Simulation summary

crystal, system, method, remark, result
a free-standing (110) film of 8 cation layers cut from cubic (Fm-3m) HfO2, with 3 H2O taken up on each face per 36 Å² cell, r2SCAN+rVV10, "not checked against measurements; the film left that phase as it relaxed, and what it became depends on the search; some molecules are loosely bound and turn easily; sensitive to the arrangement of H", mean cation–O bond length for 3-coordinate O on the lower-vacuum-level side 2.07 angstrom; ⟨q_Bader⟩ of O bound to 3 cations at the lower-E_vac surface -1.31 e; average cation–OH bond length for OH coordinated to 1 cation on the lower-vacuum-level face 2.09 angstrom; mean Bader charge on OH coordinated to 1 cation on the lower-vacuum-level side -0.69 e; average bond length of OH bonded to 2 cations on the surface with the lower vacuum level 2.16 angstrom; mean QTAIM charge of OH bonded to 2 cations at the surface with the lower vacuum energy level -0.69 e
free-standing (-111) slab of monoclinic (P21/c) Hf0.5Zr0.5O2 with 5 cation layers, "Hf and Zr occupying alternate planes, O adatoms in a peroxide configuration, 4 per side per 44 Å² surface cell", r2SCAN+rVV10, not checked against measurements, mean cation–O bond length for 3-coordinate O on the lower-vacuum-level side 2.07 angstrom; ⟨q_Bader⟩ of O bound to 3 cations at the lower-E_vac surface -1.29 e; mean cation–O bond length for 4-coordinate O on the lower-vacuum-level side 2.21 angstrom; ⟨q_Bader⟩ of O bound to 4 cations at the lower-E_vac surface -1.34 e; mean bond length of peroxide O bound to 1 cation (at the face with the lower vacuum level) 2.01 Å; mean Bader charge of peroxide O bound to 1 cation (at the face with the lower vacuum level) -0.51 e